First-principles data

Y2NiGeO6 (space group P2_1/c, no. 14)
functional: r²SCAN+U
total magnetic moment per atom: 0.0 Bohr magnetons per atom

SrCaCu2Ge2 (space group P-3m1, no. 164)
functional: r2SCAN meta-GGA
Fermi-level DOS projected onto Sr 4d orbitals (per eV per Sr atom): 0.43
Fermi-level DOS projected onto Ca 3d orbitals (per eV per Ca atom): 0.40
Fermi-level DOS projected onto Cu 3d orbitals (per eV per Cu atom): 0.24
Fermi-level DOS projected onto Ge 4s orbitals (per eV per Ge atom): 0.020
Fermi-level DOS projected onto Ge 4p orbitals (per eV per Ge atom): 1.09

AcGaHfO5 (space group C2/c, no. 15)
functional: r2SCAN meta-GGA
average electron effective mass: 0.41 m₀

C12H12N4O4Zn (space group P-1, no. 2)
functional: r²SCAN+rVV10
elastic constant C44: 7.6 GPa
elastic constant C55: 4.5 GPa
elastic constant C66: 6.7 GPa
elastic constant C14: -1.0 GPa
elastic constant C15: -0.3 GPa
elastic constant C16: 1.7 GPa

Sr2Au4ZnSi3 (space group P-4m2, no. 115)
functional: r2SCAN meta-GGA
formation energy from the elements: -0.5 eV per atom

LaY2Al (space group P4/mmm, no. 123)
functional: r2SCAN meta-GGA
unscreened plasma frequency: 3.23 eV
root-mean-square Fermi velocity: 4.34 ×10⁵ m/s
bulk resistivity × electron mean free path: 22.1 ×10⁻¹⁶ Ω m²
lowest free-carrier plasma energy: 1.97 eV
maximum Drude plasma frequency: 3.70 eV
figure of merit ρλ along the optimal transport axis: 17.3 ×10⁻¹⁶ Ω m²

Sr3ZnON2 (space group P4/mmm, no. 123)
functional: HSE06 hybrid DFT
calculated min. direct gap: 1.95 eV
bandgap calculated with spin–orbit coupling (SOC): 1.83 eV

SrCuAuP (space group P4/nmm)
functional: r2SCAN meta-GGA
mean Bader basin volume V_Bader of Sr: 18.5 Å³
mean Bader basin volume V_Bader of Cu: 12.5 Å³
mean Bader basin volume V_Bader of Au: 26.5 Å³
mean Bader basin volume V_Bader of P: 24.7 Å³